Simulation summary

1. Rb2TeBr2Cl2I2 in C2/m, no. 12, -3% [010] uniaxial strain: DFT (r2SCAN) orientationally averaged effective hole mass (harmonic average) 1.153 m_0, strain energy per atom 1.256 meV per atom, uniaxial tensile stress (negative in compression) -0.325 GPa
2. BaTlO6I in P312, no. 149: DFT (r2SCAN) (remark: doubtful) orientationally averaged effective hole mass (harmonic average) 5.717 m_0
3. SrCaSb4O8 in Cm, no. 8: r2SCAN+D3(BJ) orientationally averaged effective hole mass (harmonic average) 1.545 m_0, median photon energy hν for optical transitions 7.074 eV
4. NaBe2Zn2P3 in R3m, no. 160, ordered, space group R3m, 67% unlike pairs: DFT (r2SCAN) orientationally averaged effective hole mass (harmonic average) 0.327 m_0, median photon energy hν for optical transitions 4.729 eV, relative energy vs. the R-3m ordering with 67% heteroatomic pairs -30.57 meV per atom
5. SnPt2S4Se2 in P3m1, no. 156, biaxially strained by -0.75% in the (0001) plane: rev-vdW-DF2 orientationally averaged effective hole mass (harmonic average) 0.971 m_0, strain energy per atom 1.244 meV per atom, direction-averaged in-plane stress σ_ip (positive for tension) -1.279 GPa
6. ferroelectric LiTaO3, +3.38% shear, axes [0001] and [11-20]: DFT (r2SCAN) (remark: doubtful) orientationally averaged effective hole mass (harmonic average) 1.994 m_0
7. Cs3Cl2Br in P-6m2, no. 187, +1.6% [0001] uniaxial strain: DFT-LDA (remark: doubtful) orientationally averaged effective hole mass (harmonic average) 3.605 m_0
8. La2Si2O7 in P21, no. 4: DFT (r2SCAN) (remark: doubtful) orientationally averaged effective hole mass (harmonic average) 2.805 m_0